First-principles data

When the reaction [C6H5S]* + Ru(EtCp)2 → EtCp* + [C6H5S]Ru(EtCp)* (Ru(EtCp)2 = bis(ethylcyclopentadienyl)ruthenium) at a full inhibitor layer of benzenethiol (bound by PhSH → C6H5S* + ½ H2; 1.9 per nm²) on bare (0001) face of ruthenium (1.57 nm² surface unit cell, gas-phase pressure of 10 Pa) is calculated with transition-state theory on optB88-vdW//r2SCAN+rVV10 (remark: not checked against measurements; from a constrained structure, not a true saddle; the final products' energy is unknown; with estimated vibrations), the common logarithm of the net per-site reaction rate in s⁻¹ at 150 °C, competition from other reactions ignored is -33.0, the common logarithm of the net per-site reaction rate in s⁻¹ at 250 °C, competition from other reactions ignored is -27.0 and the common logarithm of the net per-site reaction rate in s⁻¹ at 350 °C, competition from other reactions ignored is -22.9. We ran transition-state theory on HSE06-D3(BJ)//r2SCAN+rVV10 on the reaction [C4H12NSi]* + CoCp(CO)2 → [C4H12NSi]Co(C5H5)(CO)* + CO (CoCp(CO)2 = dicarbonyl(cyclopentadienyl)cobalt) at a full inhibitor layer of bis(dimethylamino)dimethylsilane (bound by SiMe2(NMe2)2 + H* → SiC4H12N* + C2H7N; 2.1 per nm²), less one molecule per cell, on a-SiO2 (4.1 OH/nm²) (1.45 nm² surface unit cell, gas-phase pressure of 10 Pa) (remark: not checked against measurements; its electronic state is in doubt; one patch of a glass that a learned potential made; the reference layer relaxed to a lower form; the slab has a lower form; with estimated vibrations) and found that its Arrhenius activation energy referenced to the adsorbed state at 250 °C is 1.76 eV, its log10[k(250 °C)/s⁻¹] for the adsorbed precursor state reacting is -4.2, its log kb (base 10, backward reaction, s⁻¹) at 250 °C is 11.4 and its base-10 logarithm of the reactive sticking coefficient, 250 °C is -15.8. When the reaction O-H* + Ru(EtCp)(dmpd) → O-Ru(dmpd)* + EtCpH (Ru(EtCp)(dmpd) = (2,4-dimethylpentadienyl)(ethylcyclopentadienyl)ruthenium) on amorphous MoO3 with 4.1 OH/nm² (model of the native oxide on Mo) (cell footprint 1.46 nm²) is calculated with rev-vdW-DF2//r2SCAN+rVV10 (remark: not checked against measurements; one patch of a glass that a learned potential made), the reaction energy before product desorption, relative to the separated reactants is -0.68 eV, the ΔE, separated reactants → separated products is 0.24 eV and the by-product desorption energy is 0.92 eV. We ran transition-state theory on optB88-vdW//r2SCAN+rVV10 on the reaction Mo(C6H6)(C6H6·H)* + H2 → MoH(C6H6)(C6H6·H)* + H* (with that H on an atom that held the fragment) on β-Si3N4(0001) with 6.0 OH and 6.0 NH per nm², carrying the product of O-H* + Mo(C6H6)2 → O-Mo(C6H6)(C6H6·H)* (1.50 nm² surface unit cell, gas-phase pressure of 10 Pa) (remark: not checked against measurements; a higher saddle may lie on the way; a lower path may exist; the slab has a lower form; with estimated vibrations) and found that its log10[k(250 °C)/s⁻¹] for the adsorbed precursor state reacting is 1.8.